Within DFT-r2SCAN, LiAsSeS (space group Pm, No. 6) is found to have a hole mass (at 2° from the normal to the bc plane) of 0.16 m_e, a hole mass (along b) of 0.29 m_e and a hole mass (at 2° from c) of 13 m_e. GdNdH$_2$Cl$_4$ (space group P$\bar{6}$m2, No. 187) was studied in r2SCAN+rVV10, where its hole mass (in the ab plane) equals 3.7 m_e and its hole mass (along c) equals 4.1 m_e. Within DFT-r2SCAN, Rb6MgO4 (space group P63mc) is found to have a hole mass (in the ab plane) of 4.3 m_e and a hole mass (along c) of 3.0 m_e. UCdNa$_2$Te$_4$ (space group P2/m, No. 10) was studied in r2SCAN+rVV10, where its hole mass (along b) equals 1.1 m_e, its hole mass (at 9° from [10−1]) equals 5.8 m_e and its hole mass (at 6° from [101]) equals 13 m_e. Within r2SCAN+rVV10, HgMgSe$_2$ (space group P1, No. 1) is found to have a hole mass (at 11° from [11−1]) of 0.58 m_e, a hole mass (at 22° from [1−1−1]) of 1.7 m_e and a hole mass (at 26° from a) of 2.4 m_e. Pb5S2I6 (space group C2/m) was studied in r2SCAN+rVV10, where its hole mass (along b) equals 0.57 m_e, its hole mass (along [101]) equals 1.8 m_e and its hole mass (at 2° from [10−1]) equals 3.1 m_e. C$_{15}$H$_{11}$Cl$_2$NO$_2$ (space group P$\bar{1}$, No. 2) was studied in r2SCAN+rVV10, where its hole mass (along a) equals 1.1 m_e and its hole mass (at 10° from [1−1−1]) equals 15 m_e. Fr$_4$BrCl$_3$ (space group Cmmm, No. 65) was studied in r2SCAN+rVV10, where its hole mass (along a) equals 2.6 m_e, its hole mass (along c) equals 2.6 m_e and its hole mass (along b) equals 2.9 m_e.